löllingite-type ruthenium diarsenide, substitutional Mn impurity at the Ru site, substitution level 1/8
functional: PBE
cell parameter a: 5.481 Å
cell length b: 6.238 Å
lattice constant c: 2.991 Å
average distance from the dopant site to its 6 nearest neighbors: 2.448 Å
relative variation of the volume per atom: -0.706 %

InAl5P6 (P3m1, No. 156), substitutional C impurity at the P site (site 3 of 6), 4.17% C-doped
functional: PBEsol
cell parameter a: 3.875 Å
lattice constant c: 19.13 Å
average distance from the dopant site to its 4 nearest neighbors: 2.018 Å
relative variation of the volume per atom: -2.364 %

CuGaI4 (C2/m, No. 12), substitutional Si impurity at the Ga site, 25% Si-doped
functional: PBE+D3(BJ)
cell parameter a: 13.54 Å
cell length b: 3.929 Å
average distance from the dopant site to its 6 nearest neighbors: 2.880 Å
relative variation of the volume per atom: 0.727 %

MgZn2-type ZrOs2, substitutional W impurity at the Zr site, substitution level 1/12
functional: r2SCAN
cell parameter a: 5.185 Å
lattice constant c: 8.560 Å
average distance from the dopant site to its 16 nearest neighbors: 3.045 Å
relative variation of the volume per atom: -0.761 %

IrWO5 (Amm2, No. 38), substitutional Mo impurity at the W site, substitution level 1/4
functional: PBE
cell parameter a: 3.784 Å
cell length b: 3.949 Å
lattice constant c: 12.46 Å
average distance from the dopant site to its 6 nearest neighbors: 1.954 Å
relative variation of the volume per atom: -0.087 %

PbSn2SSe2 (P3m1), Sb substituting for Pb, 1 in 4
functional: r2SCAN
cell parameter a: 4.290 Å
lattice constant c: 10.36 Å
average distance from the dopant site to its 6 nearest neighbors: 2.928 Å
relative variation of the volume per atom: 0.506 %

Mg2CdZn3O6 (Cm)
functional: r2SCAN
cell parameter a: 12.01 Å
cell length b: 3.303 Å
lattice constant c: 7.790 Å

GaAlN2 (R-3m, No. 166), substitutional C impurity at the N site (next to 6 Al), 6.25% C-doped
functional: PBEsol
cell parameter a: 2.928 Å
lattice constant c: 28.91 Å
average distance from the dopant site to its 6 nearest neighbors: 2.065 Å
relative variation of the volume per atom: 1.058 %

Mg2CoO4 (Fd-3m, No. 227), substitutional Pd impurity at the Co site, substitution level 1/4
functional: PBE
remark: doubtful
cell parameter a: 8.463 Å
average distance from the dopant site to its 4 nearest neighbors: 1.991 Å
relative variation of the volume per atom: 2.029 %

CsCl-type IrGa
functional: PBEsol
cell parameter a: 3.021 Å
measured: a = 3.004 Å (CsCl type)

Mo4Re (C2/m, No. 12)
functional: PBEsol
cell parameter a: 12.84 Å
cell length b: 4.406 Å
lattice constant c: 2.706 Å
mass per unit volume: 12.48 g/cc
mean nearest-neighbor separation: 2.683 Å
lattice angle β of the conventional cell: 98.05 °

scheelite hafnium germanate, substitutional In impurity at the Ge site, substitution level 1/4
functional: PBE
cell parameter a: 4.985 Å
lattice constant c: 10.60 Å
average distance from the dopant site to its 4 nearest neighbors: 2.052 Å
relative variation of the volume per atom: 4.021 %

TaWS3Te (P3m1, No. 156)
functional: rev-vdW-DF2
cell parameter a: 3.336 Å
lattice constant c: 12.59 Å

IrPtNi2Si4 (Pm), Ge substituting for Si (next to 2 Ir, 3 Ni and 1 Pt), 25% Ge
functional: PBEsol
cell parameter a: 5.261 Å
cell length b: 3.481 Å
lattice constant c: 5.940 Å
average distance from the dopant site to its 6 nearest neighbors: 2.446 Å
relative variation of the volume per atom: 2.424 %

W2SnS6 (P3m1, No. 156), substitutional Se impurity at the S site (site 3 of 6), substitution level 1/24
functional: PBE+D3(BJ)
cell parameter a: 3.299 Å
lattice constant c: 18.04 Å
average distance from the dopant site to its 3 nearest neighbors: 2.562 Å
relative variation of the volume per atom: 0.535 %

ThOSe (P4/nmm)
functional: r2SCAN
cell parameter a: 4.039 Å
lattice constant c: 7.069 Å
measured: a = 4.038, c = 7.03 Å (PbFCl type)

Pt3Au (Pm-3m, No. 221)
functional: PBE
cell parameter a: 4.011 Å
mass per unit volume: 20.12 g/cc
mean nearest-neighbor separation: 2.836 Å
shortest nearest-neighbor distance: 2.836 Å

BC2N (Pmm2)
functional: PBEsol
cell parameter a: 2.523 Å
cell length b: 2.549 Å
lattice constant c: 3.625 Å
mass per unit volume: 3.479 g/cc
mean nearest-neighbor separation: 1.543 Å
mean interatomic distance between nitrogen and its 4 nearest neighbouring atoms: 1.566 Å

InAl2As3 (P3m1), Mg substituting for Al (site 1 of 2), under -1% of biaxial strain in the (0001) plane ({111} on the underlying cubic axes), 1 in 8
functional: PBEsol
cell parameter a: 4.069 Å
lattice constant c: 10.23 Å
average distance from the dopant site to its 4 nearest neighbors: 2.548 Å
relative variation of the volume per atom: 1.136 %

Al3AsSb2 (P3m1), Te substituting for As (site 1 of 2), 12.5% Te
functional: PBEsol
cell parameter a: 4.269 Å
lattice constant c: 20.89 Å
average distance from the dopant site to its 4 nearest neighbors: 2.756 Å
relative variation of the volume per atom: 1.345 %

Pt3CuAl4 (R3, No. 146), substitutional Si impurity at the Al site (next to 1 Cu and 6 Pt), substitution level 1/16
functional: PBEsol
cell parameter a: 6.854 Å
lattice constant c: 8.343 Å
average distance from the dopant site to its 7 nearest neighbors: 2.543 Å
relative variation of the volume per atom: -0.246 %

SiGe (Pmm2, No. 25), substitutional C impurity at the Ge site (site 3 of 4), substitution level 1/12
functional: LDA
cell parameter a: 3.838 Å
cell length b: 11.48 Å
lattice constant c: 5.370 Å
average distance from the dopant site to its 4 nearest neighbors: 2.014 Å
relative variation of the volume per atom: -5.127 %

NbWS2Se2 (P-6m2, No. 187)
functional: rev-vdW-DF2
cell parameter a: 3.296 Å
lattice constant c: 12.67 Å

GeSi11 (P-4m2, No. 115), substitutional Al impurity at the Si site (site 3 of 6), 9.09% Al-doped
functional: PBE
cell parameter a: 3.879 Å
lattice constant c: 16.86 Å
average distance from the dopant site to its 4 nearest neighbors: 2.493 Å
relative variation of the volume per atom: 2.260 %